Computed values

Calculations on a neutral Sn-on-Ge antisite (site 2 of 3) in SnGe7 (I-42m) (32-atom cell, Sn-rich) with revPBE (remark: doubtful: it includes the strain energy of another functional's geometry) yield a formation energy of 0.4 eV.
With DFT-LDA, we obtain for a (11-20)-oriented surface of gallium aluminum nitride GaAlN2 (R3m) (9.4 Å film) an electron affinity of 3.9 eV.
With r²SCAN+rVV10, we obtain for an In atom occupying a W lattice site (In_{W}) (site 1 of 2) in niobium tungsten molybdenum sulfide NbW2MoS8 (P3m1) (1 in 6) a density of states within about 0.4 eV of the Fermi level of 0.270 states/eV per atom.
With rigid-ion Morse (force field), we obtain for GeSiO4 (Cmmm) a volume of 9 Å³ per atom.